First-principles data

compound  symmetry  case  measured  theory  calculated Eg (direct) [eV]
θ-Al2O3  C2/m  (001) surface plane, 16.5 Å film  bulk Al2O3 (α, R-3c): band gap = 8.8 eV (direct)  PBE  2.800
Li2ClBr  P4/mmm  (110) surface, 21.4 Å film  -  HSE06@PBE  6.503
trigonal ordered In0.5Ga0.5P0.5As0.5  P3m1  -  -  HSE06@PBE  0.741
GaSb  -  slab model of the (110) surface, about 9 Å thick, with P for the outermost Sb  -  PBEsol  0.429
orthorhombic Sb2Se3  Pnma  -  smallest direct gap = 1.17 eV (orthorhombic, 298 K)  HSE06+D3(BJ)  1.269
scheelite-type ThGeO4  -  (001) surface plane, 5.7 Å film  -  HSE06  5.370
hexagonal InAlO3  P63/mmc  (10-10) surface plane, 11.3 Å film  -  PBE0@PBE  3.763
ZnWO4  P2/c  (001) surface, 10.0 Å film  -  HSE06@PBE  5.292